Simulation summary

The etch step (*Si)(*SiH)2Si• + NF3(g) → (*Si)(*SiH)2SiF + NF2(g) (the dangling bond taking F from NF3) on slab of Si(110) whose top-layer atoms are each capped with one H (1.25 nm² cell) was studied in r2SCAN+rVV10, where its bond length d_Si–F in the product for the bond formed in the reaction equals 1.62 angstrom. The etch step (*O)3Si(NH2) + HF(g) + HF(g) → (*O)3SiF + HF(g) + NH3(g) (HF replacing NH2, with a second HF as the proton's relay) on NH2-terminated α-cristobalite SiO2(101) at 4.9 NH2 nm⁻² (1.63 nm² cell) was studied in r2SCAN+rVV10 (remark: the surface is metastable, as it has a lower form), where its bond length d_Si–F in the product for the bond formed in the reaction equals 1.58 angstrom.